Calculated properties

r2SCAN gives Li2MgBr4 (space group Cmmm) ([100], [001] shear strain component = +1.5%) (remark: without LO-TO splitting) a maximum zone-center phonon frequency (no LO-TO splitting) of 340 cm-1. PBEsol gives Sc3CoIn2 (space group P4/mmm) (+2.4% biaxial strain in the (110) plane) an electronic density of states near the Fermi level (within about 0.2 eV) of 0.580 states/eV per atom, a largest on-site spin moment of 0.832 μ_B and a ⟨σ∥⟩ (tension positive) of 3.236 GPa. optB88-vdW gives CdPSeS2 (space group C2/m) a volume of 23.8 Å³/atom. r2SCAN-L gives Li2CdSiSe3Te (space group Cm) an E_f of -0.83 eV/atom. PET-OMat-S (machine-learned potential) predicts that Nb4MoSi (space group Cmmm) has a bulk modulus K of 184 GPa. SevenNet-l3i5 (machine-learned potential) gives CsRbTeF6 (space group P3) a Voigt–Reuss–Hill shear modulus of 7.71 GPa, a Hill-averaged Young's modulus of 20.36 GPa, a second-order elastic constant C11 of 30.93 GPa, a second-order elastic constant C12 of 17.34 GPa, a second-order elastic constant C13 of 12.75 GPa and a second-order elastic constant C33 of 25.35 GPa. r2SCAN gives Mg5Ni (space group P4/mmm) a volume of 19.4 Å³/atom. r2SCAN predicts that HgPb2Cl4 (space group C2/m) has an average first-shell bond length around the Cl site of 3.036 Å.